Within r²SCAN+U, potassium copper nickel fluoride (KCuNiF6) (Imma) is found to have a volume of 14.2 Å³/atom. barium ruthenium nitride (Ba8Ru3N8) (C2/m) was studied in HSE06, where its computed band gap equals 0.00 eV. Within r2SCAN, TlZn(SO4)Cl (P2_1/c) is found to have an elastic constant (C11) of 38.5 GPa, an elastic constant (C12) of 16.9 GPa, an elastic constant (C13) of 12.8 GPa, an elastic constant (C22) of 38.0 GPa, an elastic constant (C23) of 11.7 GPa and an elastic constant (C33) of 33.0 GPa. the Zn-Ga-Al compound Zn9GaAl2 (P4/mmm) was studied in r2SCAN, where its width of hyperbolic range equals 0.00 eV and its mean interband ε2 from 800 to 2500 nm equals 26.